Cd2Sn2SbP3 [C2, #5]
functional: hybrid DFT (HSE06)
volume per atom: 27.6 Å³ per atom

chalcopyrite CuAlS2 [I-42d], (101) surface
functional: HSE06, as a correction to r2SCAN+rVV10
HSE06 ionization potential: 6.29 eV
E_vac − E_CBM (HSE06, most stable face): 3.15 eV